Simulation summary

ligand exchange reaction [CoF(H$_{2}$O)$_{5}$]⁺ + F⁻ → [CoF$_{2}$(H$_{2}$O)$_{4}$] + H$_{2}$O in water by PBE0-D3(BJ)/SMD//B3LYP-D4 with 12 explicit outer waters (remark: the same calculation in ωB97M-V/SMD missed its lab check; the method's mean absolute error on like measurements is 2.2 log units) -> decadic logarithm of the complexation constant at 25 °C -1.9
equilibrium [ZnCl$_{2}$(H$_{2}$O)$_{2}$](aq) + Cl⁻(aq) ⇌ [ZnCl$_{3}$(H$_{2}$O)]⁻(aq) + H$_{2}$O by r²SCAN-D4/SMD//B3LYP-D4 with no outer waters (remark: the same calculation in ωB97M-V/SMD missed its lab check; the method's mean absolute error on like measurements is 8.8 log units) -> decadic logarithm of the complexation constant at 25 °C 8.8
anation of [Ga(H$_{2}$O)$_{6}$]³⁺ by H$_{2}$PO$_{4}$⁻ in aqueous medium to yield [Ga(H$_{2}$PO$_{4}$)(H$_{2}$O)$_{5}$]²⁺ and H$_{2}$O, ligand, in any protonation state: phosphate by ωB97M-V/C-PCM//B3LYP-D4 with no outer waters (remark: the same calculation in ωB97M-V/SMD missed its lab check) -> decadic logarithm of the complexation constant at 25 °C 19.2
anation of [Al(H$_{2}$O)$_{6}$]³⁺ by CH$_{3}$O$_{3}$S⁻ in aqueous medium to yield [Al(CH$_{3}$O$_{3}$S)(H$_{2}$O)$_{5}$]²⁺ and H$_{2}$O, ligand, in any protonation state: methanesulfonate by r²SCAN-D4/SMD//B3LYP-D4 with 12 explicit outer waters (remark: the same calculation in ωB97M-V/SMD missed its lab check; the method's mean absolute error on like measurements is 1.9 log units) -> decadic logarithm of the complexation constant at 25 °C 0.8
the aqueous equilibrium [Cu(H2O)6]²⁺ + C2H2O2S²⁻ ⇌ [Cu(C2H2O2S)(H2O)3] + 3 H2O, ligand, in any protonation state: thioglycolate by LC-ωPBE-D3(BJ)/SMD//B3LYP-D4 with no outer waters (remark: the same calculation in ωB97M-V/SMD missed its lab check; the method's mean absolute error on like measurements is 8.8 log units) -> decadic logarithm of the complexation constant at 25 °C 36.8
the aqueous equilibrium [SnF3]⁻ + F⁻ ⇌ [SnF4]²⁻ by LC-ωPBE-D3(BJ)/SMD//B3LYP-D4 with no outer waters (remark: the same calculation in ωB97M-V/SMD missed its lab check; the method's mean absolute error on like measurements is 8.8 log units) -> decadic logarithm of the complexation constant at 25 °C 0.4
[Co(H$_{2}$O)$_{6}$]²⁺ + C$_{2}$H$_{3}$N ⇌ [Co(C$_{2}$H$_{3}$N)(H$_{2}$O)$_{5}$]²⁺ + H$_{2}$O in water, ligand, in any protonation state: acetonitrile by LC-ωPBE-D3(BJ)/SMD//B3LYP-D4 with no outer waters (remark: the same calculation in ωB97M-V/SMD missed its lab check; the method's mean absolute error on like measurements is 8.8 log units) -> decadic logarithm of the complexation constant at 25 °C 0.5
aqueous binding of C$_{2}$O$_{4}$²⁻ to [Co(H$_{2}$O)$_{6}$]²⁺ yielding [Co(C$_{2}$O$_{4}$)(H$_{2}$O)$_{4}$] + 2 H$_{2}$O, ligand, in any protonation state: oxalate by ωB97M-V/SMD//B3LYP-D4 with 12 explicit outer waters (remark: this method missed its lab check; the method's mean absolute error on like measurements is 1.8 log units) -> decadic logarithm of the complexation constant at 25 °C 8.5, standard reaction Gibbs energy at 25 °C -48.8 kJ/mol
aqueous equilibrium [Co(H2O)6]²⁺ + P2O7⁴⁻ ⇌ [Co(P2O7)(H2O)4]²⁻ + 2 H2O, ligand, in any protonation state: pyrophosphate by PBE0-D3(BJ)/SMD//B3LYP-D4 with no outer waters (remark: the same calculation in ωB97M-V/SMD missed its lab check; the method's mean absolute error on like measurements is 8.8 log units) -> decadic logarithm of the complexation constant at 25 °C 28.4
formation of [Co(NO$_{3}$)(H$_{2}$O)$_{5}$]⁺ from [Co(H$_{2}$O)$_{6}$]²⁺ and NO$_{3}$⁻ with release of H$_{2}$O in aqueous solution, ligand, in any protonation state: nitrate by r²SCAN-D4/SMD//B3LYP-D4 with no outer waters (remark: the same calculation in ωB97M-V/SMD missed its lab check; the method's mean absolute error on like measurements is 8.8 log units) -> decadic logarithm of the complexation constant at 25 °C 2.8
reaction of [In(H$_{2}$O)$_{6}$]³⁺ with C$_{6}$H$_{5}$N$_{3}$ in water to yield [In(C$_{6}$H$_{5}$N$_{3}$)(H$_{2}$O)$_{5}$]³⁺ and H$_{2}$O, ligand, in any protonation state: benzotriazole by r²SCAN-D4/SMD//B3LYP-D4 with no outer waters (remark: the same calculation in ωB97M-V/SMD missed its lab check; the method's mean absolute error on like measurements is 8.8 log units) -> decadic logarithm of the complexation constant at 25 °C 0.4
the aqueous equilibrium [In(H2O)6]³⁺ + C6H5O⁻ ⇌ [In(C6H5O)(H2O)5]²⁺ + H2O, ligand, in any protonation state: phenolate by DLPNO-CCSD(T)/CBS//B3LYP-D4 plus ωB97M-V/SMD solvation with no outer waters (remark: the same calculation in ωB97M-V/SMD missed its lab check; the method's mean absolute error on like measurements is 9.5 log units) -> decadic logarithm of the complexation constant at 25 °C 16.1
formation of [Sc(C$_{2}$O$_{4}$)(H$_{2}$O)$_{5}$]⁺ from [Sc(H$_{2}$O)$_{7}$]³⁺ and C$_{2}$O$_{4}$²⁻ in aqueous solution with release of 2 H$_{2}$O, ligand, in any protonation state: oxalate by r²SCAN-D4/SMD//B3LYP-D4 with 12 explicit outer waters (remark: the same calculation in ωB97M-V/SMD missed its lab check; the method's mean absolute error on like measurements is 1.9 log units) -> decadic logarithm of the complexation constant at 25 °C 13.2
reaction of [Cu(H$_{2}$O)$_{6}$]²⁺ with C$_{6}$H$_{4}$N$_{3}$⁻ in water to give [Cu(C$_{6}$H$_{4}$N$_{3}$)(H$_{2}$O)$_{4}$]⁺ and 2 H$_{2}$O, ligand, in any protonation state: benzotriazole by ωB97M-V/C-PCM//B3LYP-D4 with no outer waters (remark: the same calculation in ωB97M-V/SMD missed its lab check) -> decadic logarithm of the complexation constant at 25 °C 12.9
[Y(H$_{2}$O)$_{8}$]³⁺(aq) + C$_{6}$H$_{4}$O$_{2}$²⁻(aq) ⇌ [Y(C$_{6}$H$_{4}$O$_{2}$)(H$_{2}$O)$_{7}$]⁺(aq) + H$_{2}$O, ligand, in any protonation state: catecholate by ωB97M-V/SMD//B3LYP-D4 with no outer waters (remark: this method missed its lab check; the method's mean absolute error on like measurements is 8.1 log units) -> decadic logarithm of the complexation constant at 25 °C 23.9, standard reaction Gibbs energy at 25 °C -136.6 kJ/mol
binding of C$_{2}$O$_{4}$²⁻ to [Ga(C$_{2}$O$_{4}$)(H$_{2}$O)$_{4}$]⁺ in water to give [Ga(C$_{2}$O$_{4}$)$_{2}$(H$_{2}$O)$_{2}$]⁻ and 2 H$_{2}$O, ligand, in any protonation state: oxalate by PBE0-D3(BJ)/SMD//B3LYP-D4 with no outer waters (remark: the same calculation in ωB97M-V/SMD missed its lab check; the method's mean absolute error on like measurements is 8.8 log units) -> decadic logarithm of the complexation constant at 25 °C 20.2
formation of [Pd(NO$_{3}$)(H$_{2}$O)$_{3}$]⁺ from [Pd(H$_{2}$O)$_{4}$]²⁺ and NO$_{3}$⁻ with release of H$_{2}$O in aqueous solution, ligand, in any protonation state: nitrate by ωB97M-V/SMD//B3LYP-D4 with 12 explicit outer waters plus a DLPNO-CCSD(T) correction found without them (remark: the same calculation in ωB97M-V/SMD missed its lab check; the method's mean absolute error on like measurements is 2.3 log units; a structure keeps a stray imaginary mode) -> decadic logarithm of the complexation constant at 25 °C 2.6
formation of [Ni(C$_{2}$H$_{2}$N$_{3}$)(H$_{2}$O)$_{5}$]⁺ from [Ni(H$_{2}$O)$_{6}$]²⁺ and C$_{2}$H$_{2}$N$_{3}$⁻ with release of H$_{2}$O in aqueous solution, ligand, in any protonation state: 1,2,3-triazole by ωB97M-V/SMD//B3LYP-D4 with no outer waters (remark: this method missed its lab check; the method's mean absolute error on like measurements is 8.1 log units) -> decadic logarithm of the complexation constant at 25 °C 10.5, standard reaction Gibbs energy at 25 °C -59.8 kJ/mol
reaction of [In(NH$_{3}$)(H$_{2}$O)$_{5}$]³⁺ with NH$_{3}$ in water to yield [In(NH$_{3}$)$_{2}$(H$_{2}$O)$_{4}$]³⁺ and H$_{2}$O by ωB97M-V/SMD//B3LYP-D4 with 12 explicit outer waters (remark: this method missed its lab check; the method's mean absolute error on like measurements is 1.8 log units) -> decadic logarithm of the complexation constant at 25 °C 2.4, standard reaction Gibbs energy at 25 °C -13.5 kJ/mol
aqueous binding of C$_{3}$H$_{2}$O$_{4}$²⁻ to [Ni(H$_{2}$O)$_{6}$]²⁺ yielding [Ni(C$_{3}$H$_{2}$O$_{4}$)(H$_{2}$O)$_{4}$] + 2 H$_{2}$O, ligand, in any protonation state: malonate by PBE0-D3(BJ)/SMD//B3LYP-D4 with 12 explicit outer waters (remark: the same calculation in ωB97M-V/SMD missed its lab check; the method's mean absolute error on like measurements is 2.2 log units) -> decadic logarithm of the complexation constant at 25 °C 7.7
solution equilibrium [Cr(H$_{2}$O)$_{6}$]^3+ + C$_{2}$H$_{4}$NO$_{2}$^- <=> [Cr(C$_{2}$H$_{4}$NO$_{2}$)(H$_{2}$O)$_{4}$]^2+ + 2 H$_{2}$O with water as the solvent, ligand, in any protonation state: glycinate by ωB97M-V/C-PCM//B3LYP-D4 with no outer waters (remark: the same calculation in ωB97M-V/SMD missed its lab check) -> decadic logarithm of the complexation constant at 25 °C 32.3
binding of C$_{6}$H$_{4}$O$_{2}$²⁻ to [Ru(C$_{6}$H$_{4}$O$_{2}$)(H$_{2}$O)$_{4}$]⁺ in water to give [Ru(C$_{6}$H$_{4}$O$_{2}$)$_{2}$(H$_{2}$O)$_{2}$]⁻ and 2 H$_{2}$O, ligand, in any protonation state: catecholate by r²SCAN-D4/SMD//B3LYP-D4 with no outer waters (remark: the same calculation in ωB97M-V/SMD missed its lab check; the method's mean absolute error on like measurements is 8.8 log units) -> decadic logarithm of the complexation constant at 25 °C 33.1
reaction [Ru(H$_{2}$O)$_{6}$]³⁺ + I⁻ ⇌ [RuI(H$_{2}$O)$_{5}$]²⁺ + H$_{2}$O in aqueous solution by r²SCAN-D4/SMD//B3LYP-D4 with 12 explicit outer waters (remark: the same calculation in ωB97M-V/SMD missed its lab check; the method's mean absolute error on like measurements is 1.9 log units) -> decadic logarithm of the complexation constant at 25 °C 3.1
solution equilibrium [Fe(H$_{2}$O)$_{6}$]^3+ + C$_{5}$H$_{7}$O$_{2}$^- <=> [Fe(C$_{5}$H$_{7}$O$_{2}$)(H$_{2}$O)$_{4}$]^2+ + 2 H$_{2}$O with water as the solvent, ligand, in any protonation state: acetylacetonate by LC-ωPBE-D3(BJ)/SMD//B3LYP-D4 with no outer waters (remark: the same calculation in ωB97M-V/SMD missed its lab check; the method's mean absolute error on like measurements is 8.8 log units) -> decadic logarithm of the complexation constant at 25 °C 27.8
the aqueous equilibrium [La(H2O)9]³⁺ + NO3⁻ ⇌ [La(NO3)(H2O)7]²⁺ + 2 H2O, ligand, in any protonation state: nitrate by r²SCAN-D4/SMD//B3LYP-D4 with 12 explicit outer waters (remark: the same calculation in ωB97M-V/SMD missed its lab check; the method's mean absolute error on like measurements is 1.9 log units) -> decadic logarithm of the complexation constant at 25 °C 3.1
formation of [Co(C$_{3}$H$_{5}$O$_{3}$)(H$_{2}$O)$_{5}$]⁺ from [Co(H$_{2}$O)$_{6}$]²⁺ and C$_{3}$H$_{5}$O$_{3}$⁻ with release of H$_{2}$O in aqueous solution, ligand, in any protonation state: L-lactate by LC-ωPBE-D3(BJ)/SMD//B3LYP-D4 with no outer waters (remark: the same calculation in ωB97M-V/SMD missed its lab check; the method's mean absolute error on like measurements is 8.8 log units) -> decadic logarithm of the complexation constant at 25 °C 5.5
anation of [Cr(H$_{2}$O)$_{6}$]³⁺ by H$_{2}$PO$_{4}$⁻ in aqueous medium to yield [Cr(H$_{2}$PO$_{4}$)(H$_{2}$O)$_{5}$]²⁺ and H$_{2}$O, ligand, in any protonation state: phosphate by r²SCAN-D4/SMD//B3LYP-D4 with 12 explicit outer waters (remark: the same calculation in ωB97M-V/SMD missed its lab check; the method's mean absolute error on like measurements is 1.9 log units) -> decadic logarithm of the complexation constant at 25 °C 1.2
the aqueous equilibrium [Ni(H2O)6]²⁺ + C3H5O3⁻ ⇌ [Ni(C3H5O3)(H2O)4]⁺ + 2 H2O, ligand, in any protonation state: L-lactate by ωB97M-V/C-PCM//B3LYP-D4 with no outer waters (remark: the same calculation in ωB97M-V/SMD missed its lab check) -> decadic logarithm of the complexation constant at 25 °C 10.0
reaction [Ga(H$_{2}$O)$_{6}$]³⁺ + Br⁻ ⇌ [GaBr(H$_{2}$O)$_{5}$]²⁺ + H$_{2}$O in aqueous solution by ωB97M-V/SMD//B3LYP-D4 with no outer waters (remark: this method missed its lab check; the method's mean absolute error on like measurements is 8.1 log units) -> decadic logarithm of the complexation constant at 25 °C 8.2, standard reaction Gibbs energy at 25 °C -47.0 kJ/mol
the aqueous equilibrium [Mn(H2O)6]²⁺ + C3H4N2 ⇌ [Mn(C3H4N2)(H2O)5]²⁺ + H2O, ligand, in any protonation state: pyrazole by PBE0-D3(BJ)/SMD//B3LYP-D4 with no outer waters (remark: the same calculation in ωB97M-V/SMD missed its lab check; the method's mean absolute error on like measurements is 8.8 log units) -> decadic logarithm of the complexation constant at 25 °C 1.9
reaction of [Cu(H$_{2}$O)$_{4}$]⁺ with C$_{5}$H$_{8}$NO$_{2}$⁻ in water yielding dissolved [Cu(C$_{5}$H$_{8}$NO$_{2}$)(H$_{2}$O)] plus 3 H$_{2}$O, ligand, in any protonation state: L-prolinate by r²SCAN-D4/SMD//B3LYP-D4 with no outer waters (remark: the same calculation in ωB97M-V/SMD missed its lab check; the method's mean absolute error on like measurements is 8.8 log units) -> decadic logarithm of the complexation constant at 25 °C 12.7
binding of F⁻ to [TiF$_{2}$(H$_{2}$O)$_{4}$]²⁺ in aqueous solution to form [TiF$_{3}$(H$_{2}$O)$_{3}$]⁺ and H$_{2}$O by PBE0-D3(BJ)/SMD//B3LYP-D4 with 12 explicit outer waters (remark: the same calculation in ωB97M-V/SMD missed its lab check; the method's mean absolute error on like measurements is 2.2 log units) -> decadic logarithm of the complexation constant at 25 °C 6.6